Computed values

Si3C (space group P-4m2) was studied in GGA-PBEsol (remark: doubtful: the cell and its end members may not have kept one structure), where its mixing energy relative to Si and C in the Fd-3m structure equals 235.2 meV/atom.